When MgHf₂In (space group Fm3̄m, No. 225) is calculated with HSE06, the average DOS within approximately ±0.2 eV of the Fermi level is 0.528 states/eV per atom and the avg. Fermi velocity vF is 4.661 10⁵ m/s. We ran GAM on CdZrNi₂ (space group P4/mmm, No. 123) and found that its mean atomic volume is 17 A^3/atom. We ran PBEsol on In2SnPb (space group I-4m2) and found that its min. optical phonon freq. at Γ (imag. as negative) is 59.84 1/cm. When Sn₃GeO₈ (space group Cmmm, No. 65) is calculated with r2SCAN, the mean atomic volume is 11 A^3/atom.